{"compound": "Cs3CeSc2S6", "space_group": "C2/m", "method": "r²SCAN+rVV10", "local magnetic moment on Ce [Bohr magnetons]": 0.99}
{"compound": "Ba2SnO2Se2", "space_group": "I4/mmm", "method": "DFT (r2SCAN)", "electron band mass [m₀]": 0.22}